Computed values

| formula | system | functional | remark | soft-mode frequency along the a axis [cm^-1] | wavenumber of the soft transverse optical phonon polarised along b [cm^-1] | frequency of the c-polarised soft phonon [cm^-1] | soft-mode fraction of the ionic dielectric constant along a | Δε_soft/ε_ion along b | c-axis soft-mode contribution normalized to the c-axis ionic dielectric constant |
|---|---|---|---|---|---|---|---|---|---|
| Al-doped anatase TiO2 with 4 Al substituting for Ti and 2 oxygen vacancies per 16 formula units | most stable configuration found, cell and ions fully relaxed, P-1 symmetry, ideal anatase axes (a ≤ b) | DFT-LDA | the same calculation in r2SCAN+rVV10 missed its lab check; a lower form of the anatase cell exists | 301 | 325 | 325 | 0.10 | 0.17 | 0.12 |
| rutile TiO2 | (001) film at +1% biaxial strain, space group I212121, the ideal rutile cell's axes a ≤ b | r²SCAN+rVV10 | this method missed its lab check; its symmetry isn't settled; r2SCAN+rVV10 missed a lab check of how strain shifts anatase's soft mode; undoped rutile TiO2 comes out much too soft | 95 | 95 | 108 | 0.12 | 0.12 | 0.99 |
| rutile TiO2 with 1 Zn for Ti and 2 interstitial H in 8 formula units | lowest arrangement found, stress-free, space group Cm, the ideal rutile cell's axes a ≤ b | r²SCAN+rVV10 | this method missed its lab check; undoped rutile TiO2 comes out much too soft | 214 | 223 | 112 | 0.47 | 0.37 | 0.31 |
| rutile-phase TiO2 containing 1 Al in place of Ti and 1 F in place of O per 8 formula units | most stable structure found, P1 symmetry, (110) film epitaxially constrained to MoO2, axes referred to ideal rutile with a ≤ b | GGA-PBEsol | the same calculation in r2SCAN+rVV10 missed its lab check; the cell is polar, so this may be a frozen ferroelectric's response; r2SCAN+rVV10 missed a lab check of how strain shifts anatase's soft mode; undoped rutile TiO2 comes out much too soft | 175 | 104 | 133 | 0.18 | 0.22 | 0.42 |
| rutile TiO2 with 1 Mg_Ti and 2 H_i per 8-f.u. cell | most stable ordering identified (Cm), optimized at zero stress, undistorted rutile axes labeled so that a ≤ b | r²SCAN+rVV10 | this method missed its lab check; undoped rutile TiO2 comes out much too soft | 229 | 243 | 112 | 0.45 | 0.56 | 0.41 |
| perovskite-phase PbHfO3 | space group R3c, zero stress, pseudocubic axes with a ≤ b ≤ c | r²SCAN+rVV10 | this method missed its lab check; the cell is polar, so this may be a frozen ferroelectric's response | 51 | 51 | 51 | 0.11 | 0.11 | 0.43 |
| perovskite SrTiO3 with 1 La for Sr and 1 Al for Ti in 4 formula units | lowest arrangement found, (001) film at -3% biaxial strain, space group P2, pseudocubic axes a ≤ b | DFT-LDA | the same calculation in r2SCAN+rVV10 missed its lab check; for one orientation of the dopants; r2SCAN+rVV10 missed a lab check of how strain shifts anatase's soft mode; omits the quantum motion that keeps real SrTiO3 non-polar | 198 | 183 | 112 | 0.29 | 0.52 | 0.10 |
| perovskite-phase SrZrO3 | biaxially strained (110) film, ε = -2%, Pnma structure, pseudocubic axes apc ≤ bpc | GGA-PBEsol | the same calculation in r2SCAN+rVV10 missed its lab check; r2SCAN+rVV10 missed a lab check of how strain shifts anatase's soft mode | 154 | 154 | 142 | 0.13 | 0.13 | 0.27 |